Calculated properties

oxygen vacancy (V_O) close to the interface between amorphous HfO2 and amorphous In3GaZn2O8, 1.2 Å into the amorphous In3GaZn2O8 from interface 1, total charge +1, reaction: H in the O vacancy → the vacancy + H on a nearby anion
functional: DFT-HSE06
remark: one path at one site in one model; not checked against measurements
E_a (forward): 0.88 eV

amorphous In-Zn-O with In:Zn = 5:1, H atom (neighbours In at 1.87 Å (which has 5 O), In at 1.99 Å (4 O); nearest O at 2.43 and 2.67 Å) at an O vacancy holding one H (charge -1; as H on metal; the missing O was bonded to 3 In; nearest metals In at 1.9 Å, In at 2.0 Å, In at 2.4 Å, In at 2.7 Å and Zn at 4.0 Å)
functional: HSE06 on r2SCAN geometries
remark: such values missed their lab check, which had only other elements; a learned potential made the glass; the structure isn't a minimum in HSE06; it may ionize in a larger cell; metals trap two of the electrons, and in HSE06 such forms are almost never as stable as charge +1
C_Q(²H): 0.037 MHz
quadrupolar asymmetry: 0.88

Si-for-Ti substitution in a monoclinic HfO2(001) stack with Ti3AlC(001) electrodes on both sides, 7.5×10¹³ cm⁻² in the electrode's outermost atomic plane at interface 1, on a site with bonds to 4 Al, 1 C and 1 O
functional: DFT-PBEsol
remark: one site in one model; includes another atom's leaving its site
QTAIM atomic charge of Si: -0.45 e

substrate-free HfO2 film with a thickness of 6 cation layers, cut parallel to the (100) plane of the polar Pca21 crystal, polar axis [001], 1 added O (peroxo) per side per 25 Å² cell
functional: r2SCAN+rVV10
remark: the same calculation in HSE06 missed its lab check; the k-mesh can miss a band edge
IE from the bulk valence band edge (two-face mean): 7.81 eV

Al (space group Fm-3m), pair of substitutional ruthenium (replacing aluminum) and interstitial hydrogen atoms, 108-site cell, d_pair = 1.68 Å, 4 host neighbors in common, CN(H–Al) = 5
functional: DFT-r2SCAN
nearest H–Al separation: 2.05 Å

Nb (space group Im-3m), H interstitial at the 1/2⟨111⟩ edge dislocation, Burgers vector b = 1/2⟨111⟩, ξ = ⟨112⟩, glide on (110), linear defect density of 1 per 8.0 Å
functional: DFT-PBEsol
H nearest-neighbour distance in bulk: 1.9 Å
Löwdin charge of H in the bulk: -0.11 e

alpha-As2Te3 (space group C2/m), N_i
functional: DD-RSH-CAM
remark: this charge state isn't settled
d_NN(N–As) at q = -1: 1.74 Å

gas-phase reaction CoCp(CO)2 + SiH(NH2)3 → CoH(CO)2 + Si(NH2)3(cyclo[CHCHCHCHCH]), second reactant: a molecular model of a hydride on nitride; surface modeled: silicon nitride
functional: ωB97M-V//ωB97X-D3(BJ)
remark: another of the model's groups binds in the highest saddle, which may lie too low
Eckart tunnelling correction κ (triplet path, highest transition state, 100 °C): 1
Eckart tunnelling correction κ (triplet path, highest transition state, 200 °C): 1
Eckart tunnelling correction κ (triplet path, highest transition state, 300 °C): 1
Eckart tunnelling correction κ (triplet path, highest transition state, 400 °C): 1

antiperovskite La3AlC, r2SCAN lattice parameters and atomic positions
functional: r2SCAN + Boltzmann transport with a constant relaxation time
remark: this method missed its lab check on Hall coefficients for a constant mean free path
295 K ordinary Hall coeff. (low field, − for electrons, + for holes): 9.55 ×10⁻¹⁰ m³/C

one Ir atom on defect-free freestanding single-layer GaSe
functional: RPBE on r2SCAN+rVV10 geometries
remark: the same calculation in r2SCAN+rVV10 missed its lab check; may not be converged
ΔE_TS for atom permeation, referenced to the gas-phase atom: -1.27 eV

intermediate in the aqueous cleavage of the Si-O bond of Si(C2H5)(OH)2-OSiH3 (a cluster model of a low-k film or a silane's monolayer) by F⁻, 3 further explicit waters, etchant at 1 mol/L, associative path; at this point: adduct
functional: ωB97M-V/SMD//B3LYP-D4
Wiberg index of the scissile Si–O bond to the leaving group: 0.57
intrinsic atomic orbital (IAO) charge on the Si center: 1.79 e
leaving-oxygen IAO charge: -1.04 e
new-bond Si–F Wiberg index: 0.39

otherwise clean Si0.5Ge0.5(001)-2×1, strained to the lattice of Si (−2.0%), reaction GeH2* → GeH* + H* (decomposition of an adsorbed fragment; the group's H moves to a surface Ge atom that is bonded to its site) bridging neighbouring atoms of two dimers in one row (Si and Si), 2.36 nm² cell
functional: HSE06-D3(BJ)//r2SCAN+rVV10
remark: r2SCAN+rVV10 missed its lab check on barriers; a state with two lone dangling bonds may have a lower, spin-polarized form; one random arrangement of the alloy
forward activation energy: 0.94 eV

third transition state in the aqueous oxidation of the Ge-Si bond of GeH(SiH3)2-SiH3 (a cluster model of SiGe) by HO2⁻, 3 further explicit waters, etchant at 1 mol/L, multistep oxidation; at this point: Ge-O forms and O-O breaks
functional: ωB97M-V/SMD//B3LYP-D4
intrinsic atomic orbital (IAO) charge on the Ge center: -0.49 e
leaving-silicon IAO charge: 1.02 e
Wiberg bond order of the Ge–O bond being formed: 0.10

reaction IrCp(CO)* → Ir(Cp)* + CO* on Al/Ir-terminated IrAl(110)
functional: harmonic transition-state theory on rev-vdW-DF2
remark: this method missed its lab check on barriers
base-10 logarithm of the forward reaction rate constant in s⁻¹ at 200 °C: 11.3
base-10 logarithm of the forward reaction rate constant in s⁻¹ at 300 °C: 11.5
base-10 logarithm of the forward reaction rate constant in s⁻¹ at 400 °C: 11.7
common logarithm of the rate constant of the back reaction in s⁻¹ per site, at 300 °C and unit coverages: 7.8

α-cristobalite SiO2(101) surface with 4.9 single silanol groups per nm², C atom (in C13H17HfO; bonded to H, 2 C and Hf; one of 8 alike) of the adsorbed product of the step O-H* + Hf(MeCp)2Me(OMe) → O-Hf(MeCp)2(OMe)* + CH4, θ = 0.61 nm⁻²
functional: r2SCAN ΔSCF on r2SCAN+rVV10 geometries
remark: not checked against measurements; the product may have lower forms
core-level C 1s binding-energy shift (relative to C bonded to H, 2 C and Hf in gaseous Hf(MeCp)2Me(OMe), 1.42, 1.42 and 2.50 Å from its heavy neighbours): 0.36 eV
initial-state part of the C 1s shift (relative to C bonded to H, 2 C and Hf in gaseous Hf(MeCp)2Me(OMe), 1.42, 1.42 and 2.50 Å from its heavy neighbours): 0.89 eV
final-state (screening) part of the C 1s shift (relative to C bonded to H, 2 C and Hf in gaseous Hf(MeCp)2Me(OMe), 1.42, 1.42 and 2.50 Å from its heavy neighbours): -0.53 eV

BaSnO3 perovskite, (110) film at 0% biaxial strain, space group Pm-3m, pseudocubic axes a ≤ b
functional: PBEsol on r2SCAN+rVV10 geometries
remark: not checked against measurements
average BEC of O along a: -2.41 e
bb component of the Born effective charge tensor averaged over O sites: -2.40 e
site-averaged BEC of O along c: -2.41 e

gas-phase reaction CH3CHO → CH3 + HCO
functional: CCSD(T)//PBE0-D3(BJ)
Δ_rH(298 K): 349.4 kJ mol⁻¹

isolated neutral Nb–Pd atom pair, lowest-energy state found, separate α and β spatial orbitals
functional: scalar-relativistic MP2
remark: unlike r2SCAN's
difference between the numbers of majority- and minority-spin electrons at 0.45 Å: 3

amorphous In-Ga-Zn oxide (In:Ga:Zn = 1:3:2), O atom (bonded to 1 In and 2 Ga; 3.65 Å from the defect) at interstitial H (charge +1; as a hydroxyl; nearest metals Ga at 2.5 Å, Zn at 2.7 Å, In at 2.8 Å, Ga at 3.4 Å and Ga at 3.4 Å)
functional: DFT-r2SCAN
remark: not checked against measurements; a learned potential made the glass; without the cell's charged background, about 0.2 eV higher per unit of positive charge; with the core hole its sign may differ
O 1s binding energy shift without final-state effects, relative to the O average in the defect-free film: 0.93 eV
O 1s binding energy shift in the initial-state approximation, relative to the same atom without the defect: 0.22 eV

AlMe2Cl adsorbed on hydroxylated rutile SnO2(110), with 4.7 terminal OH and 4.7 bridging OH per nm², molecular adsorbate, areal density 0.78 nm⁻²
functional: RPA+rSE@PBEsol//r2SCAN+rVV10
remark: not checked against measurements; depends on the slab's thickness; counts from the monomer, though the vapour can be largely dimers; at best metastable, as a reacted form is lower in r2SCAN+rVV10; a bond of the surface opens
E_ad (negative values indicate attraction to the surface): -1.77 eV

amorphous-phase AlF3, reaction Al* + 3 F* + 2 HBr(g) → Al vacancy + AlFBr2(g) + 2 HF(g) at a top Al atom (originally bonded to 5 F), A = 1.39 nm² per surface cell
functional: HSE06-D3(BJ)//r2SCAN+rVV10
remark: r2SCAN+rVV10 missed its lab check on which materials etch; one site of one small amorphous model
overall ΔE per removed atom: 4.20 eV

isolated neutral H–La atom pair, lowest-energy electronic state found
functional: scalar-relativistic r2SCAN
relative energy E_rel of the second-lowest vs. the lowest electronic configuration found at 0.7 Å: 0.07 eV
relative energy E_rel of the second-lowest vs. the lowest electronic configuration found at 0.8 Å: 0.05 eV
relative energy E_rel of the second-lowest vs. the lowest electronic configuration found at 0.9 Å: 0.06 eV
relative energy E_rel of the second-lowest vs. the lowest electronic configuration found at 1 Å: 0.07 eV
relative energy E_rel of the second-lowest vs. the lowest electronic configuration found at 1.1 Å: 0.06 eV
relative energy E_rel of the second-lowest vs. the lowest electronic configuration found at 1.2 Å: 0.05 eV

cubic BN, Al_i, charge state +3
functional: DFT-HSE06
d_NN(Al–N): 1.73 Å
k_stretch(Al–N) for the nearest N: 25.3 eV/Å²
Al–N distance (2nd to 4th nearest N atoms): 1.75 Å
bond-stretching force constant between aluminum and each of its 2nd to 4th closest nitrogen atoms: 22.5 eV/Å²

Mo (space group Im-3m), suspended (110)-oriented film, 1.78 nm in thickness,, thickness of 8 atomic planes
functional: DFT-r2SCAN
separation of atomic planes 1 and 2 from the top after relaxation: 2.129 Å
separation of atomic planes 2 and 3 from the top after relaxation: 2.244 Å
separation of atomic planes 3 and 4 from the top after relaxation: 2.233 Å